Computed values

## NaO6SrTa2 (Cmmm), +1% biaxial strain parallel to (001)
LDA results
longest O bond length in the first coordination shell: 1.996 angstrom
strain component in the direction normal to (001): -0.452 %

## Ta2O5 (Pmm2), -1.5% uniaxial strain along [100]
PBE results
longest O bond length in the first coordination shell: 2.189 angstrom
mean transverse strain ε_trans: 0.148 %

## AlInO3 (Cm), +2% biaxial strain parallel to (010)
PBE results
longest O bond length in the first coordination shell: 2.142 angstrom
strain component in the direction normal to (010): -0.860 %

## ZnSiO3 (Ibam), -1.5% biaxial strain in the (001) plane
PBE results
longest O bond length in the first coordination shell: 1.641 angstrom
strain component in the direction normal to (001): 1.210 %

## GeO8Si2Sn (C2), -3% biaxial strain parallel to (001)
PBE results
longest O bond length in the first coordination shell: 1.758 angstrom
strain component in the direction normal to (001): 0.947 %

## Mg2O5Zn3 (Cm), +1.2% biaxial strain parallel to (001)
r2SCAN results
longest O bond length in the first coordination shell: 1.991 angstrom
strain component in the direction normal to (001): -1.610 %

## Bi2O8SbTa (Cm), +1.5% biaxial strain parallel to (010)
PBEsol results
longest O bond length in the first coordination shell: 2.381 angstrom
strain component in the direction normal to (010): -0.396 %

## M'-O4TaY, +2% biaxial strain parallel to (100)
PBEsol results
longest O bond length in the first coordination shell: 1.995 angstrom
strain component in the direction normal to (100): -1.353 %